DFT-HSE06 run on InHg2CsTe4 (I222, no. 23) finished: energy of formation = -0.56 eV/atom
optB88-vdW run on SrPbTe2 (P4/mmm) finished: energy of formation = -1.21 eV/atom
DFT-HSE06 run on PdHf2Cr (Fm-3m, no. 225) (remark: doubtful: it includes the strain energy of another functional's geometry) finished: energy of formation = -0.03 eV/atom
RPA@r2SCAN run on Cu3Co2Mo3 (R32, no. 155) finished: energy of formation = 0.41 eV/atom
DFT-PBEsol run on Cr5InS8 (C2/m, no. 12) finished: energy of formation = -0.66 eV/atom
DFT-PBEsol run on LiNiLa2Ge4 (Amm2, no. 38) finished: energy of formation = -0.76 eV/atom
rSCAN run on Rh2Nb (Fd-3m, no. 227) (remark: doubtful: it includes the strain energy of another functional's geometry) finished: energy of formation = -0.19 eV/atom
DFT-r2SCAN run on Ru6Rh (R-3m, no. 166) finished: energy of formation = 0.09 eV/atom
rev-vdW-DF2 run on WNb2TaSe8 (P-6m2, no. 187) finished: energy of formation = -0.77 eV/atom
SOGGA run on La3LuCu4Sn2 (Amm2) (remark: doubtful: it includes the strain energy of another functional's geometry) finished: energy of formation = -0.42 eV/atom
MS-PBEl run on Pb4HgO5 (I4/m) (remark: doubtful: it includes the strain energy of another functional's geometry) finished: energy of formation = -0.65 eV/atom
RPA@PBEsol run on ScIrCoSn (F-43m) (remark: doubtful: it includes the strain energy of another functional's geometry) finished: energy of formation = -0.60 eV/atom
DFT-HSE06 run on AlZnAgPd (P-43m, no. 215) (remark: doubtful: it includes the strain energy of another functional's geometry) finished: energy of formation = -0.49 eV/atom
DFT-r2SCAN run on C10H8BrNO2S (P-1, no. 2) (remark: doubtful: it includes the strain energy of another functional's geometry) finished: energy of formation = -0.11 eV/atom
DFT-HSE06 run on Ga3Se2 (R-3m, no. 166) (remark: doubtful: it includes the strain energy of another functional's geometry) finished: energy of formation = -0.33 eV/atom
DFT-HSE06 run on GaZnLa (P63/mmc, no. 194) finished: energy of formation = -0.61 eV/atom
DFT (LDA) run on Ru2V3 (P4/mmm, no. 123) (remark: doubtful: it includes the strain energy of another functional's geometry) finished: energy of formation = -0.25 eV/atom
DFT-HSE06 run on Ta12Cu3Ni (I4/mmm) finished: energy of formation = 0.09 eV/atom
AM05 run on SrLa3Te4 (Cmmm) (remark: doubtful: it includes the strain energy of another functional's geometry) finished: energy of formation = -1.60 eV/atom
BEEF-vdW run on 1T-platinum(IV) sulfide (remark: doubtful: it relaxed to a cell whose proportions differ from the given one's by over 8%) finished: energy of formation = -0.37 eV/atom; vs lab value: formation enthalpy = -26.4 kcal/mol (298 K)
DFT-HSE06 run on Ni3BaSi (P4/nmm, no. 129) finished: energy of formation = -0.15 eV/atom
BEEF-vdW run on ZnCu2Hf (P4/mmm, no. 123) finished: energy of formation = -0.08 eV/atom
DFT-PBEsol run on MgCo2Si (Fm-3m) finished: energy of formation = -0.36 eV/atom
HSE06+D3(BJ) run on SnNbTiS6 (P-31c, no. 163) (remark: doubtful: it includes the strain energy of another functional's geometry) finished: energy of formation = -1.02 eV/atom
DFT-r2SCAN run on Al4Pt2Ru (C2/m, no. 12) (remark: doubtful: it includes the strain energy of another functional's geometry) finished: energy of formation = -0.62 eV/atom
DFT (LDA) run on SnCuAu2 (P4/mmm, no. 123) finished: energy of formation = -0.01 eV/atom
DFT-PBEsol run on Cd2GePbP4 (I-4, no. 82) finished: energy of formation = 0.00 eV/atom
DFT-r2SCAN run on VMoTiO6 (P-31c, no. 163) finished: energy of formation = -2.67 eV/atom
DFT-r2SCAN run on FeTiSb (P63mc, no. 186) (remark: doubtful) finished: energy of formation = -0.26 eV/atom
OFR2 run on ScAs (scandium monoarsenide) (P63/mmc, no. 194) finished: energy of formation = -1.43 eV/atom; vs lab value: ScAs (Fm-3m): formation enthalpy = -268 kJ/mol (298 K)
DFT-PBEsol run on In3Cu3Pd4Ni2 (P3m1, no. 156) finished: energy of formation = -0.21 eV/atom
r2SCAN+D3(BJ) run on VBr3 (C2/m), spins ferromagnetic finished: energy of formation = -1.35 eV/atom; vs lab value: VBr3 (R-3): formation enthalpy = -107 kcal/mol, or -1.16 eV/atom (298 K)